Calculated properties

PBEsol gives AlZnMn₂ [P4/mmm, #123] (ε_[001] = +1.6%, uniaxial) a volume of 12.8 Å³ per atom.